Formula & Space group & Functional & Result & experiment \\
\hline
InP & Cmc21 & DFT-HSE06 & calculated band gap 1.44 eV & InP (phase not stated): band gap = 1.35 eV (direct, approximate) \\
TiAg$_5$ & P-62m, no. 189 & SOGGA11 & density of electronic states g(E) within roughly 0.2 eV on either side of the Fermi level 0.834 states/eV per atom & - \\